Calculated properties

the breaking of the silicon-silicon bond in SiH(SiH₃)₂-SiH₃ (a molecular model of silicon) by HF under aqueous conditions (4 further explicit waters, etchant at 1 mol/L, associative path) was studied in ωB97M-V/C-PCM//B3LYP-D4 (remark: this method missed its lab check; the change with temperature is unreliable), where its log10 of the pseudo-first-order Eyring rate constant per bond in s⁻¹ at 80 °C and 1 mol/L etchant equals -7.5.
Within ωB97M-V/C-PCM//B3LYP-D4, Si–Br bond cleavage by F⁻ in Si(SiH₃)₃–Br (a cluster model of halogen-etched silicon) in aqueous solution (4 further explicit waters, etchant at 1 mol/L, associative path) (remark: this method missed its lab check; the change with temperature is unreliable; rough, as its top isn't a saddle) is found to have a log10 of the pseudo-first-order Eyring rate constant per bond in s⁻¹ at 80 °C and 1 mol/L etchant of 6.6.
Within ωB97M-V/C-PCM//B3LYP-D4, the aqueous cleavage of the Ge-O bond of Ge(OH)3-OGe(OH)3 (a cluster model of GeO2) by F⁻ (6 further explicit waters, etchant at 1 mol/L, associative path) (remark: this method missed its lab check; the change with temperature is unreliable) is found to have a log10 of the pseudo-first-order Eyring rate constant per bond in s⁻¹ at 80 °C and 1 mol/L etchant of 4.6.
Within ωB97M-V/C-PCM//B3LYP-D4, the aqueous cleavage of the Si-C bond of SiF3-CH3 (a cluster model of a low-k organosilicate) by water (6 further explicit waters, in pure water, associative path) (remark: this method missed its lab check; the change with temperature is unreliable) is found to have a log₁₀(k_TST/s⁻¹) per bond (pure H₂O, 80 °C) of -10.8 and a log₁₀(k_TST/s⁻¹) per bond (pure H₂O, 160 °C) of -8.2.
aqueous HCl etching of the Hf–O bond of Hf(OH)₃-OZr(OH)₃ (cluster model of doped/mixed HfO₂) (3 further explicit waters, etchant at 1 mol/L, its parts already together, a path on which the metal first binds the new group) was studied in r²SCAN-D4/SMD//B3LYP-D4 (remark: this method missed its lab check; the change with temperature is unreliable; the metal has fewer neighbors than in many solids, so may react far more easily than its film; the metal may hold too few waters; ωB97M-V's barriers on metals are below measured ones; forms with a further bridge, which can be much lower, were left out), where its log10 k (Eyring, per bond, k in s⁻¹, 80 °C, 1 M preassociated etchant) equals 5.1.
Within LC-ωPBE-D3(BJ)/SMD//B3LYP-D4, the aqueous cleavage of the Ga-O bond of GaCl2(H2O)-OGa(OH)2(H2O) (a cluster model of Ga2O3) by H3PO4 (3 further explicit waters, etchant at 1 mol/L, a path on which the metal first binds the new group) (remark: this method missed its lab check; the change with temperature is unreliable; a structure keeps a stray imaginary mode; the metal has fewer neighbors than in many solids, so may react far more easily than its film; the metal may hold too few waters; ωB97M-V's barriers on metals are below measured ones; forms with a further bridge, which can be much lower, were left out) is found to have a log10 of the pseudo-first-order Eyring rate constant per bond in s⁻¹ at 80 °C and 1 mol/L etchant of 7.2 and a log10 of the pseudo-first-order Eyring rate constant per bond in s⁻¹ at 160 °C and 1 mol/L etchant of 7.8.
Within LC-ωPBE-D3(BJ)/SMD//B3LYP-D4, the attack of OH⁻, accompanied by N(CH₃)₄⁺, that cleaves the Ge–Si bond of Ge(SiH₃)₂(OH)-SiH₃ (a molecular model of SiGe) in water (3 further explicit waters, etchant at 1 mol/L, its parts already together, associative path) (remark: this method missed its lab check; the change with temperature is unreliable; ωB97M-V's barriers for Ge and SiGe are far above those from measured etch rates) is found to have a log10 k (Eyring, per bond, k in s⁻¹, 80 °C, 1 M preassociated etchant) of -2.7.
Within r²SCAN-D4/SMD//B3LYP-D4, Ga-O bond breaking by F⁻(aq) in Ga₂O₃ modeled as a Ga(OH)₂(H₂O)-OGa(OH)₂(H₂O) cluster (3 further explicit waters, etchant at 1 mol/L, a path on which the metal first binds the new group) (remark: this method missed its lab check; the change with temperature is unreliable; the metal has fewer neighbors than in many solids, so may react far more easily than its film; the metal may hold too few waters; ωB97M-V's barriers on metals are below measured ones; forms with a further bridge, which can be much lower, were left out) is found to have a log10 of the pseudo-first-order Eyring rate constant per bond in s⁻¹ at 80 °C and 1 mol/L etchant of 9.4.
Within r²SCAN-D4/SMD//B3LYP-D4, the aqueous cleavage of the Ge-O bond of Ge(OH)3-OSiH3 (a cluster model of SiGe's oxide) by H3PO4 (2 further explicit waters, etchant at 1 mol/L, associative path) (remark: this method missed its lab check; the change with temperature is unreliable) is found to have a log10 of the pseudo-first-order Eyring rate constant per bond in s⁻¹ at 80 °C and 1 mol/L etchant of 5.9 and a log10 of the pseudo-first-order Eyring rate constant per bond in s⁻¹ at 160 °C and 1 mol/L etchant of 5.2.
Within r²SCAN-D4/SMD//B3LYP-D4, the Si–O bond cleavage of Si(OH)₃–OSi(CH₃)₃ by the F⁻ anion in aqueous solution (cluster model of a silylated oxide or low-k dielectric film) (3 further explicit waters, etchant at 1 mol/L, associative path) (remark: this method missed its lab check; the change with temperature is unreliable) is found to have a log10 of the pseudo-first-order Eyring rate constant per bond in s⁻¹ at 80 °C and 1 mol/L etchant of 1.5.
the aqueous oxidation of the Si-Si bond of SiH2-SiH2 in the ring SiH2(SiH2)4 (a cluster model of amorphous silicon) by peracetic acid (3 further explicit waters, etchant at 1 mol/L, multistep oxidation) was studied in LC-ωPBE-D3(BJ)/SMD//B3LYP-D4 (remark: this method missed its lab check; the change with temperature is unreliable), where its log10 of the pseudo-first-order Eyring rate constant per bond in s⁻¹ at 80 °C and 1 mol/L etchant equals -6.7.
the aqueous cleavage of the Al-N bond of Al(OH)2(H2O)-NH2 (a cluster model of AlN) by HF (3 further explicit waters, etchant at 1 mol/L, a path on which the metal first binds the new group) was studied in PBE0-D3(BJ)/SMD//B3LYP-D4 (remark: this method missed its lab check; the change with temperature is unreliable; the metal has fewer neighbors than in many solids, so may react far more easily than its film; the metal may hold too few waters; ωB97M-V's barriers on metals are below measured ones), where its log10 of the pseudo-first-order Eyring rate constant per bond in s⁻¹ at 80 °C and 1 mol/L etchant equals 8.0.
the aqueous cleavage of the Si-B bond of SiH2(OH)-BH3⁻ (a cluster model of boron-doped silicon) by water (helped by NH3) (3 further explicit waters, etchant at 1 mol/L, direct path with no adduct) was studied in r²SCAN-D4/SMD//B3LYP-D4 (remark: this method missed its lab check; the change with temperature is unreliable), where its log10 of the pseudo-first-order Eyring rate constant per bond in s⁻¹ at 80 °C and 1 mol/L etchant equals -6.5.
Si nitride Si-N scission by HF (SiF₃-N(SiH₃)₂ cluster, aqueous phase) (6 further explicit waters, etchant at 1 mol/L, associative path) was studied in LC-ωPBE-D3(BJ)/SMD//B3LYP-D4 (remark: this method missed its lab check; the change with temperature is unreliable; ωB97M-V's Si-N barriers are far below those from measured etch rates), where its log10 of the pseudo-first-order Eyring rate constant per bond in s⁻¹ at 80 °C and 1 mol/L etchant equals 6.5.
aqueous HF₂⁻ scission of the corner Si-C bond of SiH-CH₂ in the Si₄(CH₂)₆ cage cluster (other corners H-terminated), modelling SiC (3 further explicit waters, etchant at 1 mol/L, direct path with no adduct) was studied in LC-ωPBE-D3(BJ)/SMD//B3LYP-D4 (remark: this method missed its lab check; the change with temperature is unreliable), where its log10 of the pseudo-first-order Eyring rate constant per bond in s⁻¹ at 80 °C and 1 mol/L etchant equals -14.5.
Within DLPNO-CCSD(T)/CBS//B3LYP-D4 plus ωB97M-V/SMD solvation, Si nitride Si-N bond cleavage by HF₂⁻ (Si(OH)₃-NHSiH₃ cluster, aqueous phase) (2 further explicit waters, etchant at 1 mol/L, associative path) (remark: this method missed its lab check; the change with temperature is unreliable; ωB97M-V's Si-N barriers are far below those from measured etch rates) is found to have a log10 of the pseudo-first-order Eyring rate constant per bond in s⁻¹ at 80 °C and 1 mol/L etchant of 2.3.
Within PBE0-D3(BJ)/SMD//B3LYP-D4, wet-chemical cleavage of Si(OSiH₃)₂(SiH₃)-H at the Si-H bond by HF₂⁻ together with NH₄⁺ in aqueous medium, as a model of native oxide on Si (3 further explicit waters, etchant at 1 mol/L, its parts already together, associative path) (remark: this method missed its lab check; the change with temperature is unreliable) is found to have a log10 k (Eyring, per bond, k in s⁻¹, 80 °C, 1 M preassociated etchant) of 2.4.
the aqueous cleavage of the B-O bond of [BF3-OSiH3]⁻ (a cluster model of borosilicate glass) by OH⁻ (3 further explicit waters, etchant at 1 mol/L, direct path with no adduct) was studied in LC-ωPBE-D3(BJ)/SMD//B3LYP-D4 (remark: this method missed its lab check; the change with temperature is unreliable; continuum solvation is poor at so high a charge), where its log10 of the pseudo-first-order Eyring rate constant per bond in s⁻¹ at 80 °C and 1 mol/L etchant equals -19.6.
NH₄⁺-assisted cleavage by F⁻ of the Si–O bond in a Si(OSiH₃)₃-OH cluster representing SiO₂ in water (3 further explicit waters, etchant at 1 mol/L, its parts already together, associative path) was studied in LC-ωPBE-D3(BJ)/SMD//B3LYP-D4 (remark: this method missed its lab check; the change with temperature is unreliable), where its log10 k (Eyring, per bond, k in s⁻¹, 80 °C, 1 M preassociated etchant) equals 1.3.
Within PBE0-D3(BJ)/SMD//B3LYP-D4, the aqueous SiF₃-N(CH₃)SiH₃ + HF + H₃O⁺ reaction (Si–N cleavage, SiCN cluster model) (3 further explicit waters, etchant at 1 mol/L, its parts already together, associative path) (remark: this method missed its lab check; the change with temperature is unreliable; rough, as its top isn't a saddle; ωB97M-V's Si-N barriers are far below those from measured etch rates) is found to have a log10 k (Eyring, per bond, k in s⁻¹, 80 °C, 1 M preassociated etchant) of 3.0.
Within LC-ωPBE-D3(BJ)/SMD//B3LYP-D4, Si–N bond scission by aqueous HF/H₃PO₄ in the SiN_x model cluster Si(NH₂)F₂-NHSiH₃ (3 further explicit waters, etchant at 1 mol/L, its parts already together, associative path) (remark: this method missed its lab check; the change with temperature is unreliable; probably overstates the barrier, as another protonated group would leave first; ωB97M-V's Si-N barriers are far below those from measured etch rates) is found to have a log10 k (Eyring, per bond, k in s⁻¹, 80 °C, 1 M preassociated etchant) of -0.3 and a log10 k (Eyring, per bond, k in s⁻¹, 160 °C, 1 M preassociated etchant) of 2.3.
Within ωB97M-V/SMD//B3LYP-D4, the breaking of the In-P bond in a cluster model of InP, InCl₂(H₂O)-PH₂, on reaction with HF in the aqueous phase (3 further explicit waters, etchant at 1 mol/L, a path on which the metal first binds the new group) (remark: this method missed its lab check; the change with temperature is unreliable; the metal has fewer neighbors than in many solids, so may react far more easily than its film; the metal may hold too few waters; ωB97M-V's barriers on metals are below measured ones) is found to have a log10 of the pseudo-first-order Eyring rate constant per bond in s⁻¹ at 80 °C and 1 mol/L etchant of 2.3.
Within PBE0-D3(BJ)/SMD//B3LYP-D4, the aqueous cleavage of the Si-O bond of Si(OH)2-O in the ring Si(OH)2O(SiH2O)2 (a cluster model of strained SiO2) by HF2⁻ with NH4⁺ (3 further explicit waters, etchant at 1 mol/L, its parts already together, associative path) (remark: this method missed its lab check; the change with temperature is unreliable) is found to have a log10 k (Eyring, per bond, k in s⁻¹, 80 °C, 1 M preassociated etchant) of 3.3.
Within ωB97M-V/C-PCM//B3LYP-D4, the aqueous oxidation of the Si-Sn bond of SiH3-SnH3 (a cluster model of SiGeSn) by HO2⁻ (3 further explicit waters, etchant at 1 mol/L, multistep oxidation) (remark: this method missed its lab check; the change with temperature is unreliable) is found to have a log10 of the pseudo-first-order Eyring rate constant per bond in s⁻¹ at 80 °C and 1 mol/L etchant of 7.3.
the aqueous cleavage of the Si-B bond of SiF3-BH3⁻ (a cluster model of boron-doped silicon) by HF (3 further explicit waters, etchant at 1 mol/L, associative path) was studied in LC-ωPBE-D3(BJ)/SMD//B3LYP-D4 (remark: this method missed its lab check; the change with temperature is unreliable), where its log10 of the pseudo-first-order Eyring rate constant per bond in s⁻¹ at 80 °C and 1 mol/L etchant equals -6.0.
the aqueous cleavage of the Ge-Ge bond of Ge(OH)F2-GeH3 (a cluster model of germanium) by F⁻ (3 further explicit waters, etchant at 1 mol/L, associative path) was studied in ωB97M-V/C-PCM//B3LYP-D4 (remark: this method missed its lab check; the change with temperature is unreliable; B3LYP-D4 and ωB97M-V disagree, so the saddle may be misplaced; ωB97M-V's barriers for Ge and SiGe are far above those from measured etch rates), where its log10 of the pseudo-first-order Eyring rate constant per bond in s⁻¹ at 80 °C and 1 mol/L etchant equals -7.3.
the aqueous-phase reaction of HF₂⁻ and NH₄⁺ with the silicon cluster model Si(SiH₃)F₂-SiH₃ that breaks the Si–Si bond (3 further explicit waters, etchant at 1 mol/L, its parts already together, associative path) was studied in PBE0-D3(BJ)/SMD//B3LYP-D4 (remark: this method missed its lab check; rough, as its top isn't a saddle; B3LYP-D4 and ωB97M-V disagree, so the saddle may be misplaced), where its log10 k (Eyring, per bond, k in s⁻¹, 25 °C, 1 M preassociated etchant) equals -0.2.
Within DLPNO-CCSD(T)/CBS//B3LYP-D4 plus ωB97M-V/SMD solvation, the aqueous cleavage of the Si-O bond of Si(OH)F2-OSiH3 (a cluster model of SiO2) by acid hydrolysis with H3O⁺ (1 further explicit water, etchant at 1 mol/L, associative path) (remark: this method missed its lab check; the change with temperature is unreliable; with so few waters the barrier may be far off) is found to have a log10 of the pseudo-first-order Eyring rate constant per bond in s⁻¹ at 80 °C and 1 mol/L etchant of -4.1 and a log10 of the pseudo-first-order Eyring rate constant per bond in s⁻¹ at 160 °C and 1 mol/L etchant of -2.5.
the hydrolysis of the Si–C bond of Si(CH₃)(OH)₂-CH₃ (a low-k organosilicate cluster model) in aqueous solution (3 further explicit waters, in pure water, dissociative path) was studied in DLPNO-CCSD(T)/CBS//B3LYP-D4 plus ωB97M-V/SMD solvation (remark: this method missed its lab check; the change with temperature is unreliable), where its log₁₀(k_TST/s⁻¹) per bond (pure H₂O, 80 °C) equals -20.4 and its log₁₀(k_TST/s⁻¹) per bond (pure H₂O, 160 °C) equals -15.9.
the aqueous cleavage of the Si-H bond of SiH(GeH3)(OH)-H (a cluster model of SiGe) by HF (3 further explicit waters, etchant at 1 mol/L, associative path) was studied in r²SCAN-D4/SMD//B3LYP-D4 (remark: this method missed its lab check; the change with temperature is unreliable), where its log10 of the pseudo-first-order Eyring rate constant per bond in s⁻¹ at 80 °C and 1 mol/L etchant equals 4.1.
Within LC-ωPBE-D3(BJ)/SMD//B3LYP-D4, the aqueous cleavage of the Ge-Si bond of GeH2-Si on an edge of a ten-atom cage cut from silicon and capped with H, as on a (100) face, with Si elsewhere (a cluster model of SiGe) by OH⁻ (3 further explicit waters, etchant at 1 mol/L, direct path with no adduct) (remark: this method missed its lab check; the change with temperature is unreliable; ωB97M-V's barriers for Ge and SiGe are far above those from measured etch rates) is found to have a log10 of the pseudo-first-order Eyring rate constant per bond in s⁻¹ at 80 °C and 1 mol/L etchant of -8.2.
Within ωB97M-V/C-PCM//B3LYP-D4, the breaking of the Zr-O bond in a cluster model of ZrO₂, Zr(OH)F₂-OZr(OH)₃, on reaction with H₃PO₄ in the aqueous phase (3 further explicit waters, etchant at 1 mol/L, a path on which the metal first binds the new group) (remark: this method missed its lab check; the change with temperature is unreliable; the metal has fewer neighbors than in many solids, so may react far more easily than its film; the metal may hold too few waters; ωB97M-V's barriers on metals are below measured ones; forms with a further bridge, which can be much lower, were left out) is found to have a log10 of the pseudo-first-order Eyring rate constant per bond in s⁻¹ at 80 °C and 1 mol/L etchant of 4.1 and a log10 of the pseudo-first-order Eyring rate constant per bond in s⁻¹ at 160 °C and 1 mol/L etchant of 5.4.